| Compound | Space group | System | Theory | Strain perpendicular to the (0001) plane [%] |
|---|---|---|---|---|
| Ti3Co3Ge2Si | P-6 | +1% biaxial strain in the (0001) plane | PBEsol | -1.004 |
| Ti3Ta2NbC6 | P3m1 | +0.8% biaxial strain in the (0001) plane | PBEsol | -0.506 |
| ordered Ge1.5Si1.5N4 | P-6 | +1.5% (0001) biaxial strain | PBE | -0.560 |
| TaNbCN | P6_3mc | -1.6% (0001) biaxial strain | PBEsol | 1.141 |